Calculated properties

When the B–vacancy complex in Ta (#229) (B next to 9 Ta) is calculated with PBEsol on rescaled r2SCAN geometries (remark: not checked against measurements), the binding energy of interstitial boron to the vacancy excluding ZPE (positive for attraction) is 1.50 eV and the energy released when the vacancy captures an interstitial B atom (positive if exothermic, with r²SCAN zero-point correction) is 1.57 eV.
When CH2CHCHC* dissociating to CHCHCHC* + H* on Al/Cu-terminated η2-CuAl(001) (b < c < a) is calculated with harmonic transition-state theory on rev-vdW-DF2 (remark: this method missed its lab check on barriers), the log10(k1/s⁻¹), forward step, T = 200 °C is 3.7, the log10(k1/s⁻¹), forward step, T = 300 °C is 5.3, the log10(k1/s⁻¹), forward step, T = 400 °C is 6.4 and the lg(k_rev/s⁻¹) at 300 °C, site-normalised, unit coverages is 7.8.
We ran DD-PBE0 on an O vacancy in amorphous In-Sn oxide (In:Sn = 9:1) (remark: a learned potential made the glass; leaves out levels buried in the valence band; some of its traps are shallow in r2SCAN, and may ionise in a larger cell) and found that its σ(occupied KS defect level) over sites, q = 0 is 0.36 eV.
When the complex formed by Ga incorporated on the Al sublattice and Mg incorporated on the Al sublattice (Ga_Al–Mg_Al) in sapphire (Al2O3) (charge 0, spin 1/2, about C1 symmetry, nucleus: O with 3 Al at 1.87 to 2.01 Å and 1 Ga at 1.89 Å, 2.85 Å from the atom with the most spin) is calculated with DD-PBE0 on HSE06 geometries, the isotropic ¹⁷O hyperfine constant A_iso is -0.75 MHz, the anisotropic part b of the ¹⁷O hyperfine interaction (A∥ = a_iso + 2b) is -4.26 MHz, the nuclear quadrupole coupling constant of ¹⁷O is -3.02 MHz and the net unpaired spin inside the atomic Voronoi polyhedron is 0.021 electrons.
We ran RPBE on a Ge-centred dangling bond with Si₂Ge back-bonds near the SiO2/Si0.25Ge0.75(001) interface with Si0.25Ge0.75 at its own relaxed lattice constant (0.9 Å into the Si0.25Ge0.75 from interface 1, total charge 0, reaction: Ge-H → bare Ge + H on a nearby anion) (remark: one path at one site in one model; the same calculation in HSE06 missed its lab check) and found that its Ea (forward) is 1.84 eV, its backward barrier is 0.15 eV and its reaction energy is 1.68 eV.
We ran r2SCAN+rVV10//rev-vdW-DF2 on the SiCl3CH3* fragmentation step giving CH3* + SiCl3* on a CoSi2(110) slab with an Co/Si mixed termination (remark: the same calculation in rev-vdW-DF2 missed its lab check; a lower path, on which other bonds change too, may exist) and found that its forward barrier Ea,fwd, referenced to the adsorbed reactant is 1.69 eV and its transition-state energy referenced to the vapor-phase reactant is 1.16 eV.
When a C atom (bonded to 3 H and N; one of 2 alike) of intact adsorbed SiMe3(NMe2) on bare Pt(111) (coverage 0.94 per nm²) is calculated with r2SCAN ΔSCF on r2SCAN+rVV10 geometries (remark: its lab check passed, but had no case like this), the binding energy of the C 1s photoemission line (zero at the Fermi level, calibrated using one measured line) is 284.96 eV.
When the reaction Ru(C2H5)Cp(CO)2* → Ru(C2H5)(CO)2* + (Cp)* on Ru(0001) precovered with 10.1 H per nm² (1.59 nm² cell) is calculated with optB88-vdW//rev-vdW-DF2 (remark: the same calculation in rev-vdW-DF2 missed its lab check on clean surfaces' barriers; the barrier may be too high, as the path starts above the reactants' lowest state; the search may have missed a lower arrangement of the layer; DFT didn't follow the whole path; the clean surface's value is doubtful), the ETS(covered) − ETS(clean), both relative to the gas phase is 1.11 eV.